According to r2SCAN, interstitial O at the Σ5 (310)[001] symmetric tilt grain boundary in diamond-cubic Si (most stable site, charge 0, one solute atom per 0.94 nm²) has a d_min(O-Si) at the O solute of 1.63 Å and a Voronoi volume of the O solute of 18.9 Å³.